{"formula": "rhombohedral CdZn4SeTe4", "sg": "R3m", "case": "+2.4% (10-10) biaxial strain", "xc": "HISS", "calculated minimum vertical band gap [eV]": 1.378, "strain energy per atom [meV per atom]": 9.426, "mean in-plane stress (negative in compression) [GPa]": 2.164}
{"formula": "tetragonal perovskite PbTiO3", "case": "-3.6% axial strain along [100] at fixed cross-section", "xc": "r²SCAN", "strain energy per atom [meV per atom]": 14.41, "uniaxial stress σ (positive in tension) [GPa]": -9.725}
{"formula": "BaSrCdF6", "sg": "Imm2", "xc": "GW (G0W0 from r²SCAN)", "calculated minimum vertical band gap [eV]": 8.069}
{"formula": "cubic PdIn2", "sg": "Fm-3m", "xc": "r²SCAN-L", "density of states N(E) averaged over approximately EF ± 0.2 eV [states/eV per atom]": 0.389, "average Fermi velocity [10⁵ m/s]": 11.34}
{"formula": "hexagonal WPt3", "sg": "P63/mmc", "xc": "HSE06", "calculated bandgap energy [eV]": 0.00}
{"formula": "orthorhombic Nb3MoCN2", "sg": "Imm2", "xc": "r²SCAN", "density of states N(E) averaged over approximately EF ± 0.2 eV [states/eV per atom]": 0.362}
{"formula": "Ta2MoIr", "sg": "P4/mmm", "xc": "r²SCAN", "formation energy per atom [eV per atom]": -0.42}
{"formula": "orthorhombic NbPtAl2", "sg": "Cmmm", "xc": "SOGGA", "average volume per atom [A^3/atom]": 15.2}
{"formula": "BaSrCuZn", "sg": "R3m", "case": "on the lattice of BaSrPtZn", "xc": "HSE06", "remark": "doubtful", "average Fermi velocity [10⁵ m/s]": 4.705}
{"formula": "AgIrS2", "sg": "R3m", "xc": "r²SCAN", "remark": "without LO-TO splitting", "top zone-centre optical mode [cm^-1]": 342}
{"formula": "monoclinic Ca3CoC4", "sg": "C2/m", "xc": "GGA-PBEsol", "remark": "without LO-TO splitting", "top zone-centre optical mode [cm^-1]": 1625}
{"formula": "monoclinic Lu4InGaN6", "sg": "P2/m", "xc": "HSE06", "calculated minimum vertical band gap [eV]": 2.139}
{"formula": "tetragonal NaTaN2", "sg": "I-42d", "xc": "evGW0@r²SCAN", "calculated minimum vertical band gap [eV]": 4.028}
{"formula": "gamma-Si3N4", "sg": "Fd-3m", "case": "+0.8% strain applied along the [001] axis", "xc": "HSE06+BSE", "refractive index at λ = 589 nm from the Bethe–Salpeter equation": 2.262, "expt.": "unstrained Si3N4 (phase not stated): refractive index 2 (at 500 nm)"}
{"formula": "tetragonal Nb3S2", "sg": "I4/mmm", "xc": "BEEF-vdW", "formation energy per atom [eV per atom]": -0.77}
{"formula": "Ag2GeCdCl6", "sg": "R3", "xc": "SCAN", "remark": "doubtful: it includes the strain energy of another functional's geometry", "formation energy per atom [eV per atom]": -0.90}